crystal; symmetry; case; theory; result
Eu5Sn2P6; Pbam; -; PBE+U; volume 26.5 Å³ per atom
MnFe2Ni9; P-3m1; +0.75% uniaxial strain along [1-100]; PBEsol; "density of states within about 0.4 eV of the Fermi level 0.844 states/eV per atom; spin polarisation near the Fermi level -35.02 %; largest spin moment on one atom 3.188 μB; energy relative to the unstrained cell 0.547 meV/atom; uniaxial stress, positive in tension 2.179 GPa"
TaTi4N5; P-6m2; -; PBEsol; "density 7.498 g/cm³; mean distance to the nearest neighbour 2.142 Å; lattice constant a 2.888 Å; lattice constant c 13.56 Å; mean distance from the Ti site to its 6 nearest neighbours 2.142 Å"
Mg2ZrTiO6; P4/mmm; -; SevenNet-l3i5 (machine-learned potential); energy of formation -2.43 eV per atom